Computed values

rutile MgF2 (P42/mnm), O substituting for F, under +1.5% of biaxial strain in the (001) plane, 1 in 16 | PBE0@PBE (remark: doubtful) | theoretical max. energy gap near E_F: 5.121 eV [expt.: undoped MgF2 (P42/mnm): band gap 12.0 eV]
trigonal Cr1 Fe1 Te2(101̄0) (P3̄m1), thickness t = 13.9 Å | DFT (PBEsol) | surface energy per unit area: 0.80 J m-2
monoclinic Bi1 O8 P2 Sb1 (Pm) | DFT (PBEsol) | calculated density: 5.361 g/cm^3 | mean nearest-neighbour distance: 1.641 Å | lattice parameter a: 4.720 Å | unit cell dimension b: 6.997 Å | unit-cell edge length c: 4.921 Å | lattice parameter β (conventional cell): 97.19 deg
monoclinic Ba2 Si6 Sr1(010) (C2/m), thickness t = 6.0 Å | r2SCAN+D4+SOC | E_vac − E_F: 3.45 eV
monoclinic ordered Ga₀.₅Al₀.₅N (Cm) | SevenNet-l3i5+D3(BJ) (machine-learned potential) | volume: 10.9 Å3/atom
trigonal Ge1 Mg1 N2(112̄0) (P3m1), thickness t = 8.1 Å | r2SCAN+D3(BJ) | surface energy per unit area: 1.48 J m-2
Ti2CO2 (I-4m2), (100) surface, 8.2 Å film | DFT-LDA | VBM depth below vacuum: 4.34 eV
trigonal Nb1 Se4 W1 (P3̄m1), tantalum replacing tungsten, on 1 of 6 sublattice sites | DFT-LDA | density of states within about 0.4 eV of the Fermi energy: 0.513 states/eV per atom